First-principles data

Within SevenNet-l3i5 (machine-learned potential), CaCuAs (P6<sub>3</sub>/mmc) is found to have a formation energy from the elements of -0.8 eV/atom.
Within HSE06, Hf2S2SeTe (Pm) (remark: doubtful: it includes the strain energy of another functional's geometry) is found to have a formation energy from the elements of -1.3 eV/atom.
CdZn6S7 (R3m) was studied in HSE06 (remark: doubtful: it includes the strain energy of another functional's geometry), where its formation energy from the elements equals -0.9 eV/atom.
Na<sub>3</sub>Ga (P4/mmm) was studied in PET-OMat-S (machine-learned potential) (remark: doubtful: it relaxed to a cell whose proportions differ from the given one's by over 8%), where its formation energy from the elements equals 0.0 eV/atom.
CoNiAs (F-43m) was studied in RPA@PBEsol (remark: doubtful: it includes the strain energy of another functional's geometry), where its formation energy from the elements equals -0.1 eV/atom.
PdAuAgIn (F-43m) was studied in r2SCAN, where its formation energy from the elements equals -0.3 eV/atom.
Within HSE06+D3(BJ), TiNAt (Pmmn) is found to have a formation energy from the elements of -1.4 eV/atom.
Within LDA, SnSb<sub>6</sub>Te<sub>10</sub> (R-3m) (remark: doubtful: it includes the strain energy of another functional's geometry) is found to have a formation energy from the elements of -0.1 eV/atom.
Within SCAN, SnGe<sub>2</sub>C<sub>3</sub>Si<sub>2</sub> (P1) (remark: doubtful: it includes the strain energy of another functional's geometry) is found to have a formation energy from the elements of 0.4 eV/atom.
NiAuPd<sub>3</sub>In (P-6m2) was studied in optPBE-vdW, where its formation energy from the elements equals -0.2 eV/atom.
1T-phase WSe<sub>2</sub> was studied in r2SCAN-L (remark: doubtful: it includes the strain energy of another functional's geometry), where its formation energy from the elements equals -0.3 eV/atom. When WSe2 (P63/mmc) is measured, the formation enthalpy is -185.5 kJ/mol (powder, 298.15 K, fluorine combustion calorimetry).
Lu2ZrTaN4 (P2/m) was studied in r2SCAN, where its formation energy from the elements equals -1.8 eV/atom.
Within PBEsol, Sb<sub>2</sub>RuTiO<sub>6</sub> (C2/m) is found to have a formation energy from the elements of -1.4 eV/atom.
Within PET-OMat-S (machine-learned potential), Ga<sub>3</sub>Te<sub>4</sub> (C2/m) is found to have a formation energy from the elements of -0.2 eV/atom.
WSi (P4/nmm) was studied in RPA@r2SCAN, where its formation energy from the elements equals -0.2 eV/atom.
Ba2Sc2O5 (P4/mmm) was studied in MACE-MPA-0 (machine-learned potential), where its formation energy from the elements equals -3.2 eV/atom.
Within PBEsol, RhAuCu4 (Pmmm) is found to have a formation energy from the elements of 0.0 eV/atom.
ordered Cs<sub>0.5</sub>K<sub>0.5</sub>ZnP (P-3m1) was studied in r2SCAN, where its formation energy from the elements equals -0.6 eV/atom.
Within HSE06, TiCr5Tl2 (P-4m2) (remark: doubtful: it includes the strain energy of another functional's geometry) is found to have a formation energy from the elements of 1.2 eV/atom.
Within LDA, Mg2HgSe2Te (Cmc21) (remark: doubtful: it includes the strain energy of another functional's geometry) is found to have a formation energy from the elements of -0.8 eV/atom.
Within HSE06, Ca<sub>3</sub>Zn<sub>3</sub>Cd (Imm2) is found to have a formation energy from the elements of -0.2 eV/atom.
Within LDA, Ru<sub>7</sub>RhNi<sub>2</sub> (P3m1) (remark: doubtful: it includes the strain energy of another functional's geometry) is found to have a formation energy from the elements of 0.1 eV/atom.
Within PBEsol+D3, ordered InAs<sub>0.875</sub>Sb<sub>0.125</sub> (P-4m2) (remark: doubtful: it includes the strain energy of another functional's geometry) is found to have a formation energy from the elements of -0.2 eV/atom.
Within r2SCAN, UPd4Sn (F-43m) (remark: doubtful) is found to have a formation energy from the elements of -0.4 eV/atom.
CoPtNi4Al8 (P2/m) was studied in r2SCAN, where its formation energy from the elements equals -0.7 eV/atom.
Within r2SCAN, Cs<sub>4</sub>CuAuAs<sub>2</sub> (C2/m) is found to have a formation energy from the elements of -0.5 eV/atom.
Within SevenNet-l3i5 (machine-learned potential), EuCu2Al (R-3m) is found to have a formation energy from the elements of -0.3 eV/atom.
Sc<sub>3</sub>Fe<sub>2</sub>Co<sub>6</sub>Ni (R-3m) was studied in r2SCAN, where its formation energy from the elements equals -0.2 eV/atom.
Within rSCAN, Ti<sub>3</sub>Ni<sub>3</sub>Si<sub>2</sub>Ge (P-6) (remark: doubtful: it includes the strain energy of another functional's geometry) is found to have a formation energy from the elements of -0.8 eV/atom.
RbK2Cu3As2 (R-3m) was studied in PBEsol, where its formation energy from the elements equals -0.3 eV/atom.
Within PBEsol, Co<sub>2</sub>PtAl<sub>4</sub> (R3m) (R3m order with 75% unlike pairs) is found to have a formation energy from the elements of -0.7 eV/atom.
Within N12, Y<sub>2</sub>Pt<sub>3</sub>PdSn<sub>2</sub> (P3m1) is found to have a formation energy from the elements of -1.0 eV/atom.